Within r²SCAN+rVV10, N,N-dimethylaniline adsorbed on amorphous HfO2 with 6.7 OH per nm² (1.19 nm² cell) (remark: one patch of a glass that a learned potential made) is found to have a shortest distance from the molecule's N to the surface's Hf of 2.76 Å, a maximum adsorption-induced N–C bond stretching in the molecule of 3 % and a net Bader charge on the adsorbed molecule of 0.04 e.